ordered W0.75Mo0.25Ge0.25Si1.75 in #6 | LAK | DOS near E_F (about ±0.4 eV): 0.100 states/eV per atom
Hf2ZrC3 in #10 | PBE | DOS near E_F (about ±0.4 eV): 0.145 states/eV per atom
MoFe2Al in #139, under biaxial strain of -4.5% in the (001) plane | PBE (remark: doubtful) | DOS near E_F (about ±0.4 eV): 0.908 states/eV per atom
Hf5NbC6 in #12, under biaxial strain of -1.2% in the (001) plane | PBE | DOS near E_F (about ±0.4 eV): 0.188 states/eV per atom | E_strain: 6.411 meV per atom | ⟨σ_∥⟩ (tension positive): -7.018 GPa